First-principles data

We ran mBEEF on a P<sub>Se</sub> center (site 5 of 8) in TaSn<sub>2</sub>PtSe<sub>8</sub> (P3m1) (1 out of 32) and found that its electronic density of states near the Fermi level (within about 0.4 eV) is 0.242 states/eV per atom.
We ran optPBE-vdW on TaNi<sub>6</sub>Ga (P4/mmm) and found that its electronic density of states near the Fermi level (within about 0.4 eV) is 0.402 states/eV per atom.
When a neutral Cr vacancy in Mo4Cr3 (P6/mmm) (28-atom cell) is calculated with DFT (r2SCAN), the electronic density of states near the Fermi level (within about 0.4 eV) is 0.937 states/eV per atom.
When a neutral Si vacancy (site 2 of 3) in Ca2CoPt3Si4 (P-4m2) (30-atom cell) is calculated with DFT (PBEsol), the electronic density of states near the Fermi level (within about 0.4 eV) is 0.518 states/eV per atom, the spin polarization around the Fermi energy is 5.26 % and the highest spin magnetic moment among all atomic sites is 0.464 Bohr magnetons.
We ran DFT (PBEsol) on Ba<sub>2</sub>V<sub>2</sub>Ni<sub>2</sub>AsP<sub>3</sub> (C2) and found that its electronic density of states near the Fermi level (within about 0.4 eV) is 0.548 states/eV per atom, its spin polarization around the Fermi energy is 30.39 %, its highest spin magnetic moment among all atomic sites is 0.973 Bohr magnetons and its alloy formation enthalpy from the I-4m2 parent compounds BaVNiP<sub>2</sub> and BaVNiAs<sub>2</sub> is 1.694 meV/atom.
We ran r²SCAN+rVV10 on a neutral Sn-on-Rh antisite (site 2 of 2) in Sc5Rh4Sn (P4/mmm) (40-atom cell) and found that its electronic density of states near the Fermi level (within about 0.4 eV) is 0.444 states/eV per atom.
We ran HSEsol on a Ga<sub>As</sub> (q = 0) center (next to 4 Al and 2 Ga) in GaAl<sub>6</sub>P<sub>3</sub>As<sub>4</sub> (P-1) (28-atom simulation cell) and found that its electronic density of states near the Fermi level (within about 0.4 eV) is 0.237 states/eV per atom.
When Mg substituting for Zn (site 2 of 2) in Sr4Pd5Zn3 (P-6m2) (1 in 9) is calculated with OFR2, the electronic density of states near the Fermi level (within about 0.4 eV) is 0.389 states/eV per atom.
When Ti<sub>4</sub>P<sub>3</sub> (I-43d) is calculated with v2-sregTM, the electronic density of states near the Fermi level (within about 0.4 eV) is 0.689 states/eV per atom.
When a Ga<sub>Ru</sub> (q = 0) center in MgSc<sub>4</sub>RuGa<sub>2</sub> (R-3m) (32-atom simulation cell) is calculated with DFT (PBEsol), the electronic density of states near the Fermi level (within about 0.4 eV) is 0.451 states/eV per atom.
We ran DFT-LDA on an Ag<sub>Cu</sub> (q = 0) center (next to 12 Cu) in Ag<sub>4</sub>Cu<sub>3</sub> (R-3m) (28-atom simulation cell) and found that its electronic density of states near the Fermi level (within about 0.4 eV) is 0.271 states/eV per atom.
We ran DFT-LDA on a neutral Te-on-Y antisite (next to 3 Se and 3 Te) in Y8PTe4Se3 (R-3m) (32-atom cell) and found that its electronic density of states near the Fermi level (within about 0.4 eV) is 0.362 states/eV per atom.
When a Cu<sub>Rh</sub> center in Mg<sub>3</sub>TiRh<sub>4</sub> (P4/mmm) (1 out of 16) is calculated with r²SCAN+D3(BJ), the electronic density of states near the Fermi level (within about 0.4 eV) is 0.322 states/eV per atom.
When SnNi<sub>2</sub>Se<sub>3</sub> (P-3m1) is calculated with GAM, the electronic density of states near the Fermi level (within about 0.4 eV) is 0.597 states/eV per atom.
We ran r²SCAN+SOC on a H<sub>i</sub> (q = 0) center in Ba<sub>2</sub>SnBi<sub>2</sub> (P4/mbm) (30-atom simulation cell) and found that its electronic density of states near the Fermi level (within about 0.4 eV) is 0.443 states/eV per atom.
We ran r²SCAN+SOC on Ba<sub>3</sub>LaSn<sub>2</sub>O<sub>9</sub> (P-3m1) and found that its electronic density of states near the Fermi level (within about 0.4 eV) is 0.670 states/eV per atom.
We ran DFT-LDA on a S<sub>O</sub> center (next to 2 Cu) in Ba<sub>2</sub>CuO<sub>3</sub> (Immm) (1 out of 15) and found that its electronic density of states near the Fermi level (within about 0.4 eV) is 0.133 states/eV per atom.
We ran DFT (PBEsol) on a Ti<sub>Ta</sub> center (site 3 of 3) in Ta<sub>5</sub>Mo<sub>3</sub> (C2/m) (1 out of 15) and found that its electronic density of states near the Fermi level (within about 0.4 eV) is 0.845 states/eV per atom.
When CrCoP (Pnma) is calculated with DFT (PBEsol), the electronic density of states near the Fermi level (within about 0.4 eV) is 1.025 states/eV per atom, the spin polarization around the Fermi energy is 21.51 % and the highest spin magnetic moment among all atomic sites is 1.149 Bohr magnetons.
When RhPd<sub>3</sub>Ge<sub>4</sub> (Pm) is calculated with DFT (PBEsol), the electronic density of states near the Fermi level (within about 0.4 eV) is 0.283 states/eV per atom.
When a Ge<sub>C</sub> (q = 0) center (next to 4 Ge) in SnGe<sub>5</sub>C<sub>2</sub> (P1) (32-atom simulation cell) is calculated with DFT (PBEsol), the electronic density of states near the Fermi level (within about 0.4 eV) is 0.066 states/eV per atom.
When an In<sub>Ga</sub> center in La<sub>2</sub>Ni<sub>2</sub>Ga (C2/c) (1 out of 6) is calculated with DFT-LDA, the electronic density of states near the Fermi level (within about 0.4 eV) is 0.780 states/eV per atom.
When a Re<sub>Mo</sub> center in VMoC (P3m1) (doped with 16.7% rhenium) is calculated with DFT (PBEsol), the electronic density of states near the Fermi level (within about 0.4 eV) is 0.484 states/eV per atom.
When a Mo<sub>Sc</sub> center in NaCl-type ScSe (1 out of 16) is calculated with DFT (r2SCAN), the electronic density of states near the Fermi level (within about 0.4 eV) is 0.600 states/eV per atom.
When Zr substituting for Ti (7-fold site) in Ti5Te4 (I4/m) (1 in 15) is calculated with rVV10, the electronic density of states near the Fermi level (within about 0.4 eV) is 0.909 states/eV per atom.
When an Al<sub>W</sub> (q = 0) center (next to 12 Al) in TiW<sub>2</sub>Al<sub>5</sub> (P4/mmm) (32-atom simulation cell) is calculated with DFT (PBEsol), the electronic density of states near the Fermi level (within about 0.4 eV) is 0.542 states/eV per atom.
When Zr<sub>2</sub>MoB<sub>6</sub> (P6/mmm) is calculated with hybrid DFT (HSE06), the electronic density of states near the Fermi level (within about 0.4 eV) is 0.282 states/eV per atom.
We ran PBEsol+SOC on D022 NbPd<sub>3</sub> and found that its electronic density of states near the Fermi level (within about 0.4 eV) is 0.516 states/eV per atom.
We ran hybrid DFT (HSE06) on a Br<sub>Fe</sub> center (4-fold site) in Fe<sub>3</sub>O<sub>4</sub> (Fd-3m) (1 out of 12) and found that its electronic density of states near the Fermi level (within about 0.4 eV) is 0.061 states/eV per atom, its spin polarization around the Fermi energy is -99.98 %, its total magnetic moment per cell is 29 Bohr magnetons and its highest spin magnetic moment among all atomic sites is 4.037 Bohr magnetons.
We ran DFT (r2SCAN) on Au substituting for Ti in TiPt8 (I4/mmm) (12.5% Au) and found that its electronic density of states near the Fermi level (within about 0.4 eV) is 0.863 states/eV per atom.
When a neutral Ir vacancy in HfIr3B4 (P-3) (48-atom cell) is calculated with DFT (r2SCAN), the electronic density of states near the Fermi level (within about 0.4 eV) is 0.224 states/eV per atom.
When a v<sub>P</sub> (q = 0) center (6-fold site) in MnCo<sub>6</sub>P<sub>4</sub> (P-6m2) (33-atom simulation cell) is calculated with DFT (PBEsol), the electronic density of states near the Fermi level (within about 0.4 eV) is 0.663 states/eV per atom, the spin polarization around the Fermi energy is -24.95 %, the total magnetic moment per cell is 15.02 Bohr magnetons and the highest spin magnetic moment among all atomic sites is 3.621 Bohr magnetons.